First-principles data

| Crystal | Space group | Functional | Result |
|---|---|---|---|
| NpAgO4 | P21/c | DFT-r2SCAN | valence-band hole effective mass at an angle of 8° to the reciprocal axis a* 1.5 mₑ; hole effective mass along the b axis 5.7 mₑ; mh* (8° from c) 6.4 mₑ |
| Ti2VIr | P4/mmm | DFT-r2SCAN | imaginary part of the interband dielectric function at 0.5 eV 63; imaginary part of the interband dielectric function at 0.75 eV 42; imaginary part of the interband dielectric function at 1 eV 37; imaginary part of the interband dielectric function at 1.25 eV 36; imaginary part of the interband dielectric function at 1.5 eV 36; imaginary part of the interband dielectric function at 2 eV 23 |